Calculated properties

r2SCAN+rVV10 with HSE06 band edges run on AlSb (F-43m), Pt on Al's site, in the growth that favours it most, with chemical potentials relative to the elements of -1.91 eV for Pt and -0.48 eV for Al (remark: not checked against measurements) finished: formation energy with Fermi level at valence band top (charge +1) = 2.74 eV, formation energy with Fermi level at valence band top (charge 0) = 3.16 eV, formation energy with Fermi level at valence band top (charge -1) = 4.00 eV, formation energy with Fermi level at valence band top (charge -2) = 5.34 eV, formation energy with Fermi level at valence band top (charge -3) = 7.13 eV, formation energy with Fermi level in mid gap = 3.12 eV
HSE06 on r2SCAN+rVV10 geometries run on layered hexagonal (held flat) AlN with Zn on 16.7% of the cation sites and Ti on 16.7% of the cation sites, clamped to the wurtzite phase's (0001) plane at -2% biaxial strain, one quasi-random Al32Zn8Ti8N48 cell (remark: not checked against measurements) finished: highest filled level relative to the wurtzite film's (aligned at the anions) = 0.48 eV, lowest empty level relative to the wurtzite film's (aligned at the anions) = -0.07 eV
rev-vdW-DF2 run on NH2 adsorbed on Sc/Si-terminated ScSi(010) (axes c < a < b) finished: net Bader charge on the adsorbate = -0.71 e, work function change on adsorption (one adsorbate per 1.16 nm²) = -0.01 eV, highest harmonic wavenumber of the adsorbate = 3400 cm-1
r2SCAN+rVV10 run on hydrogen-passivated germanium (111) surface, reaction Ga(CH3)3(g) + H* → Ga(CH3)2* + CH4(g) (exchange with a surface group; the two bonds swap partners) at a surface Ge atom, surface cell area 1.25 nm² finished: length of the new Ga-Ge bond in the product = 2.44 Å
r2SCAN+rVV10 run on otherwise H-covered 3C-SiC(001)-2×1, reaction SiCl4(g) → SiCl3* + Cl* (dissociative adsorption) at the two atoms of one dimer (bare Si and bare Si), 1.52 nm² cell finished: Si-Si distance at the transition state (a bond that the reaction forms) = 3.46 Å, Cl-Si distance at the transition state (a bond that the reaction forms) = 2.33 Å, Si-Cl distance at the transition state (a bond that the reaction breaks) = 2.19 Å, lower bound on the transition state's imaginary frequency = 107 cm-1
r2SCAN+rVV10 run on amorphous InGaZnO4 with 6.9 OH per nm², reaction O-H* + O-GaEt2* → (O)2GaEt* + C2H6 (later ligand exchange; following O-H* + GaEt3 → O-GaEt2* + C2H6; the grafted Ga is bonded to two O of the surface), 1.16 nm² cell (remark: one patch of a glass that a learned potential made) finished: Bader charge of the reacting O atom at the transition state = -1.27 e, Bader charge of the reacting H atom at the transition state = 0.38 e, Bader charge of the reacting Ga atom at the transition state = 1.60 e, Bader charge of the reacting C atom at the transition state = -0.40 e
r2SCAN+rVV10 run on bulk LaCl3 (P63/m), etch reaction LaCl3(s) + 3 H(Me2amd)(g) → La(Me2amd)3(g) + 3 HCl(g) (Me2amd = N,N'-dimethylacetamidinate) finished: overall reaction energy per atom removed = 5.14 eV
r2SCAN+rVV10 run on H-adsorbed Co(0001) (θ = 6.3 H/nm², initially adsorbate-free surface), reaction H(g) → H(surface), surface unit cell of 0.63 nm² (remark: this method missed its lab check) finished: mean reaction energy (from zero up to this coverage) = -2.96 eV